Simulation summary

Calculations on neutral Pt on the Cu site (next to 3 Au, 3 Cu and 6 Pt) in Au2 Cu4 Pt3 [C2/m] (supercell of 36 atoms) with r²SCAN+SOC yield an electronic DOS in a window of about ±0.4 eV centered on the Fermi energy of 0.470 states/eV per atom. With r²SCAN, we obtain for a (101̄0)-oriented Co1 Ta1 surface [P6₃/mmc] (t_film = 4.3 Å) an E_vac − EF of 4.33 eV. Calculations on Ni1 Sc1 Sn1 [P6̄2m] with PBEsol yield a ΔHf of -0.70 eV per atom. Calculations on a neutral In vacancy (site 1 of 2) in Cd1 Ge1 In2 O6 [R3] (supercell of 40 atoms) with HSE06 (remark: doubtful) yield a theoretical largest spacing between adjacent energy levels near the Fermi level of 1.780 eV. With N12, we obtain for a (001)-oriented Cu2 In1 Si1 surface [P2₁/m] (t_film = 12.5 Å) (remark: doubtful: it includes the strain energy of another functional's geometry) a surface formation energy of 0.72 J/m^2. With r²SCAN, we obtain for B1 Ca3 Ir2 [C2/c] a mean atomic volume of 21.9 Å³/atom. With r²SCAN, we obtain for an In atom occupying a Ti lattice site in orthorhombic perovskite barium titanate (on 1 of 8 sublattice sites) a lattice parameter a of 4.004 Å, a b-axis lattice constant of 5.749 Å, a c lattice constant of 5.771 Å, an average distance from the impurity site to the 6 nearest atoms of 2.156 Å and a change in cell volume per atom of 2.003 %. Calculations on Hg1 Mg1 S2 Se2 Zn2 [Cm] with SevenNet-l3i5 (machine-learned potential) yield a shear sound speed (polycrystalline) of 1.916 km/s and a Debye characteristic temperature from elastic data of 221.3 K. Calculations on a (112̄0)-oriented La2 Mg1 O6 Sn1 surface [R3̄] (t_film = 8.5 Å) with optB88-vdW yield an electron affinity (EA) of 3.21 eV. Calculations on a (010)-oriented Au5 In4 Ni1 surface [C2/m] (t_film = 8.0 Å) with MACE-MPA-0 (machine-learned potential) yield a surface formation energy of 0.60 J/m^2. With PBEsol, we obtain for a (001)-oriented Al2 Au2 Cu3 surface [C2/m] (t_film = 6.3 Å) a surface formation energy of 1.31 J/m^2. With HSE06, we obtain for a Pb atom occupying a Mg lattice site (site 2 of 3) in Mg9 Sr1 Y2 [C2/m] (on 1 of 27 sublattice sites) an electronic DOS in a window of about ±0.4 eV centered on the Fermi energy of 0.609 states/eV per atom.